First-principles data

[HSE06 with spin–orbit coupling] Al₀.₅In₀.₅As/GaSb₀.₉₃₇₅As₀.₀₆₂₅ heterojunction, pseudomorphic on InP(001): conduction-band offset (GaSb0.9375As0.0625 minus Al0.5In0.5As) = 0.353 eV, valence-band offset (Al0.5In0.5As minus GaSb0.9375As0.0625) = -1.09 eV, calculated bandgap of Al0.5In0.5As = 1.43 eV, calculated bandgap of GaSb0.9375As0.0625 = 0.688 eV
[r2SCAN+rVV10 with HSE06 band edges] monoclinic TaON(100)/triclinic HfZrO₄(001) [baddeleyite (001)]: valence-band offset (TaON minus HfZrO₄) = 1.33 eV, conduction-band offset (TaON minus HfZrO₄) = -0.959 eV